DFT results

| Compound | Symmetry | Theory | Result |
|---|---|---|---|
| InPbSb | No. 156 | MACE-MPA-0 (machine-learned potential) | volume 32.2 Å^3/atom |
| BaTaNO2 | No. 99 | DFT (PBEsol) | B0 146 GPa |